Calculated properties

Crystal; Space group; System; Method; Result
TiSiC2(11-20) slab; P3m1, No. 156; film 8.1 angstroms in thickness; DFT-PBE; electron affinity 3.3 eV
HfTi2N3; P-3m1, No. 164; N-site O (site 1 of 4), 4.17% O doping; DFT-PBE; "lattice constant a 3.084 Å; lattice constant c 15.05 Å; mean distance from the doped site to its 6 nearest neighbours 2.271 Å; change in volume per atom 0.138 %"
Li4PdCdIn2; R3m, No. 160; neutral Cd vacancy defect, 32 atoms/cell; DFT-PBE; density of states within about 0.4 eV of the Fermi level 0.348 states/eV per atom
Co3Ga(0001) slab; P6_3/mmc, No. 194; film 4.0 angstroms in thickness; WC; net moment 1.2 μB/atom